{"formula": "SiC", "sg": "F-43m", "case": "Se on Si's site at the intrinsic stacking fault on (111), charge 0", "xc": "r2SCAN (VASP)", "remark": "the charge may not stay on the guest", "Bader charge on Se at the site closest to the fault plane [e]": 0.7, "minimum Se–C separation for the site nearest the fault plane [angstrom]": 1.993, "distance of the Se atom from its nominal position when occupying the site nearest the fault plane [angstrom]": 0.05, "Q_Bader(Se), far from the fault [e]": 0.8, "smallest selenium–carbon separation well away from the fault [angstrom]": 1.941, "distance of the Se atom from its ideal site in the bulk-like region far from the fault [angstrom]": 0.00}
{"formula": "molybdenite (molybdenum(IV) sulfide)", "sg": "P6_3/mmc, hexagonal", "case": "selenium-rhenium pair (Se_{S}–Re_{Mo}), 2H polytype, at the measured lattice, charge -1, atom: Se with 2 Mo at 2.52 to 2.56 Å, 1 Re at 2.54 Å and 7 S at 3.01 to 3.23 Å, part of the defect", "xc": "r2SCAN", "QTAIM atomic charge of Se in the ground state [e]": -0.38}